First-principles data

Ti3Bi [Cmcm, orthorhombic]
functional: DFT (r2SCAN)
mean Bader charge (Ti): 0.52 e
mean Bader charge (Bi): -1.55 e